{"compound": "bare Cu(111) vs. methylated amorphous SiO2 standing in for SiOCH, σ(Si-CH3) = 2.8 nm⁻², σ(OH) = 1.4 nm⁻²", "system": "initial uptake of bis(ethylcyclopentadienyl)ruthenium after the inhibitor hexamethyldisilazane (100 Pa; a full layer wherever it stays), precursor supplied at 10 Pa", "method": "transition-state theory on optB88-vdW//r2SCAN+rVV10 (no better than guessing on published processes)", "remark": "r2SCAN+rVV10 missed its lab check on sticking probabilities; first steps on ideal surfaces, not a film's selectivity; one patch of a glass that a learned potential made; the limits are for a further step that takes 1 s or no time; the slab may have a lower form; this approach missed its lab check on selectivity; uptake on Cu(111) may be too high", "log10 uptake-rate ratio, Cu(111) over SiOCH, at 150 °C (lower bound)": 20.2, "log10 uptake-rate ratio, Cu(111) over SiOCH, at 250 °C (lower bound)": 15.5, "log10 uptake-rate ratio, Cu(111) over SiOCH, at 350 °C (lower bound)": 12.3, "upper bound of log_10(r_Cu(111)/r_SiOCH), r = uptake rate, at 150 °C": 25.2, "upper bound of log_10(r_Cu(111)/r_SiOCH), r = uptake rate, at 250 °C": 18.9, "upper bound of log_10(r_Cu(111)/r_SiOCH), r = uptake rate, at 350 °C": 15.1}
{"compound": "beta-Si3N4", "space_group": "P63/m", "system": "Ir on Si's site, net spin 2 μB at charge -1 and 1 μB at charge -2", "method": "HSE06", "remark": "the spin is unsure", "ΔQ in the one-dimensional configuration coordinate diagram (-1/-2) [amu^½ Å]": 3.53, "largest single-atom relaxation between charge states -1 and -2 [Å]": 0.31}
{"compound": "the gas-phase reaction W(NEt2)5 → W(NEt2)4 + NEt2", "method": "a collision-limit estimate on r2SCAN-D4//PBE0-D3(BJ)", "remark": "not checked against measurements", "log10 of an upper bound on the high-pressure rate constant in s⁻¹ at 200 °C": 4.0, "log10 of an upper bound on the high-pressure rate constant in s⁻¹ at 300 °C": 7.0, "log10 of an upper bound on the high-pressure rate constant in s⁻¹ at 400 °C": 9.1}
{"compound": "germanium (Ge)", "system": "vacancy–H complex (V(Ge)–H(i)), μ_tot(q = -2) = 1 μB, μ_tot(q = -3) = 0 μB", "method": "DD-r2SCAN", "remark": "less sure for a partly filled level; from an extrapolated curve; such barriers missed their lab check, and real ones can be far lower", "electron capture barrier Eb (classical, CCD, initial charge state q = -2) [eV]": 0.02, "classical barrier to hole trapping by the defect in charge state -3, from configuration-coordinate curves [eV]": 2.00}
{"compound": "Pd–Ag pair (neutral atoms, isolated)", "system": "zero of energy at infinitely separated atoms, lowest electronic state obtained", "method": "scalar-relativistic PBE0", "remark": "not checked against measurements", "two-body interaction energy at 0.8 Å separation [eV]": 584.9, "two-body interaction energy at 0.9 Å separation [eV]": 356.5, "two-body interaction energy at 1 Å separation [eV]": 227.4, "two-body interaction energy at 1.1 Å separation [eV]": 147.1, "two-body interaction energy at 1.2 Å separation [eV]": 96.33, "two-body interaction energy at 1.3 Å separation [eV]": 62.36}
{"compound": "the gas-phase dissociation HCOOMe → CH3OCO + H", "system": "parent molecule: methyl formate", "method": "CCSD(T)//ωB97X-D3(BJ)", "remark": "not checked against measurements", "energy required to break the bond at T = 0 K [eV]": 4.22}
{"compound": "Ru(PF3)5* dissociation into Ru(PF3)4* and PF3* on N-precovered Ru(0001) (3.8 N/nm²)", "system": "slab cell with a surface area of 1.59 nm²", "method": "optB88-vdW//rev-vdW-DF2", "remark": "the same calculation in rev-vdW-DF2 missed its lab check on clean surfaces' barriers; an adsorbed state may be short-lived; the barrier may be too high, as the path starts above the reactants' lowest state; further bonds break past the saddle", "reverse reaction barrier with respect to separately adsorbed products [eV]": 2.97}
{"compound": "electron-attachment-induced fragmentation of vapor-phase TiF(NH2) into Ti(NH2)⁻ and neutral F", "method": "ωB97M-V//ωB97X-D3(BJ)", "remark": "not checked against measurements", "thermodynamic energy threshold E_thr at 0 K [eV]": 5.75}
{"compound": "sapphire (aluminium oxide)", "system": "vacancy on the O sublattice (V(O)), most stable configuration of each charge state", "method": "DD-r2SCAN", "remark": "not checked against measurements", "ΔV_rel (q = +1, EF = EV) [Å^3]": 0.7, "relaxation volume at charge +1, Fermi level at the bottom of the conduction band [Å^3]": 8.7}
{"compound": "palladium silicide (Pd2Si)", "space_group": "P-62m, No. 189", "system": "free-standing (0001) slab, 0.19 nm thick,, 1 atomic layer, both faces Pd/Si-terminated and cut 1.75 Å above the next Pd/Si layer, 300 K, current along [1-100]", "method": "PBEsol + non-self-consistent spin-orbit coupling on rescaled r2SCAN geometries", "remark": "not checked against measurements", "Sharvin conductance per width GSh/W at a Fermi-level offset of -0.2 eV [G₀/nm]": 2.69, "Sharvin conductance per width GSh/W at a Fermi-level offset of -0.1 eV [G₀/nm]": 2.70, "Sharvin conductance per width GSh/W at a Fermi-level offset of +0.1 eV [G₀/nm]": 3.16, "Sharvin conductance per width GSh/W at a Fermi-level offset of +0.2 eV [G₀/nm]": 3.71}
{"compound": "clean Si0.25Ge0.75(001)-2×1", "system": "band of the symmetric Si-Cl stretch of Cl bonded to Si (mixed with the Si-Si stretch of SiH bonded to two Cl and Si; one mode per cell) at the reacting site after the step SiH2Cl2(g) → SiHCl2* + H* (at the two atoms of one dimer (bare Si and bare Si)), 2.5 nm² cell", "method": "PBEsol", "remark": "not checked against measurements; the product may have lower forms; rough, from few k-points", "IR intensity per cell summed over both in-plane directions [km/mol]": 2.5}
{"compound": "free-standing (001) slab of polar orthorhombic (Pca21) Hf0.5Zr0.5O2 with 6 cation layers", "system": "polar axis c, Hf and Zr in alternate planes, at -3% biaxial strain, bare, faces named by its polarization as cut", "method": "r2SCAN+rVV10", "remark": "not checked against measurements; the film left that phase as it relaxed, and what it became depends on the search", "bond length averaged over cation layer 1 counting inward from the face toward which the polarization points [Å]": 2.037, "bond length averaged over cation layer 2 counting inward from the face toward which the polarization points [Å]": 2.096, "bond length averaged over cation layer 3 counting inward from the face toward which the polarization points [Å]": 2.116, "bond length averaged over cation layer 4 counting inward from the face toward which the polarization points [Å]": 2.116, "bond length averaged over cation layer 5 counting inward from the face toward which the polarization points [Å]": 2.096, "bond length averaged over cation layer 6 counting inward from the face toward which the polarization points [Å]": 2.037}